Simulation summary

Ba3ZrTi2O9 [No. 25] was studied in GGA-PBEsol, where its ΔHf equals -3.3 eV per atom. Within optB88-vdW, TaWIr2 [P4/mmm] is found to have a ΔHf of -0.5 eV per atom. Within GGA-PBE, In3Ga2N5 [R3m] is found to have a ΔHf of 0.0 eV per atom. CdMgTe2 [P3m1] was studied in optB88-vdW (remark: doubtful: it includes the strain energy of another functional's geometry), where its ΔHf equals -0.7 eV per atom. Within LDA, ScV2N2Br [No. 187] (remark: doubtful: it includes the strain energy of another functional's geometry) is found to have a ΔHf of -1.3 eV per atom. YGaAlN3 [Cm] was studied in PET-OMat-S (machine-learned potential), where its ΔHf equals -1.2 eV per atom. AgCoO2 [R-3m] was studied in r²SCAN, where its ΔHf equals -0.9 eV per atom. Within PBE+D3(BJ), Ag2As2S3Te3 [Cm] (remark: doubtful: it includes the strain energy of another functional's geometry) is found to have a ΔHf of 0.0 eV per atom.